Formula, Case, Functional, Remark, Result
a-HfO2/a-In3GaZn2O8 stack, Zn atom (bonded to 4 O at 1.90 to 2.12 Å; 2.1 Å from the defect's centre; 5.5 Å into the amorphous In3GaZn2O8 from the interface) at an O vacancy (charge +2; 4.0 Å into the amorphous In3GaZn2O8 from the interface) in a stack, hybrid DFT (HSE06), one small model of the interface; atoms move off their sites; the defect has rebonded away from its first site, Zn IAO charge (ground state) 1.51 e
V_O–2H complex near the interface of a-Al2O3 on a-SiO2, 5.2 Å into the amorphous Al2O3 from interface 1, DFT (r2SCAN), one site in one model; a nearby site is lower; a lower state of another sort isn't counted; includes a wider rearrangement of the stack; a lower structure may be missing; the passivant doesn't stay bonded at the defect; an unsure charge correction; not checked against measurements, "binding energy, positive = bound, referenced to 2 separate H interstitial atoms 2.1 Å into the amorphous Al2O3, at E_F = E_V(a-Al2O3) 0.98 eV"